Simulation summary

crystal	symmetry	system	theory	theoretical band gap [eV]
Ir-Rh compound Ir₂Rh	No. 71	(001) slab, slab thickness = 8.1 Å	HSE06 hybrid DFT	0.00